First-principles data

## LiMgAlNb6O11(100) slab (P21/m)
r²SCAN results
E_surf: 1.50 J/m^2

## Hf10Ge4Si8SbTe (Pmm2)
r²SCAN results
calculated band gap E_g: 0.00 eV

## La8LuSc7SbAsSe12S8Br2(110) slab (P1)
r²SCAN results
E_surf: 0.64 J/m^2

## ThHf2O6 (Pbcn)
HSE06 results
enthalpy of formation: -3.73 eV/atom

## orthorhombic perovskite YGaO3
r2SCAN, averaged at 300 K, over all directions results
average effective mass of holes: 3.77 m_0

## cementite-type triiron boride(010) slab
r²SCAN results
E_surf: 2.83 J/m^2

## AlB12C6N10 (Amm2)
r²SCAN results
shear modulus of elasticity: 87 GPa
Young's modulus: 209 GPa

## Ru3GaAs2(101) slab (Pnma)
r²SCAN results
r2SCAN E_ads(CH4, molecular): -0.31 eV

## Ca7Cu8NiO16 (Fmm2)
r2SCAN+U results
ρ: 4.90 g/cm³
decomposition energy (negative if stable): 53 meV per atom

## ThCr2Si2-type SmIr2Si2(001) slab, different surface termination
r²SCAN results
work function φ: 2.36 eV

## Pt3CuBe4 (Im-3m)
MS2 results
ρ: 13.14 g/cm³
electronic density of states at the Fermi level N(E_F): 0.39 per eV per atom

## Sr9Bi4O3 (I4mm)
r²SCAN results
mean atomic volume: 30.4 Å³/atom